HSE06 with spin-orbit coupling where it matters, at 300 K gives As₂Te₂W [#156] a HSE06 density-of-states hole mass m_dh of 0.73 mₑ.
HSE06 with spin-orbit coupling where it matters, at 300 K gives As₂MgZn₂ [#164] a HSE06 density-of-states hole mass m_dh of 0.65 mₑ.
HSE06 with spin-orbit coupling where it matters, at 300 K predicts that GeS₂ [#15] (carriers: holes) has a HSE06 density-of-states hole mass m_dh of 3.05 mₑ.
HSE06 with spin-orbit coupling where it matters, at 300 K predicts that Hg₃O₆V₂ [#2] (carriers: holes) has a HSE06 density-of-states hole mass m_dh of 3.07 mₑ.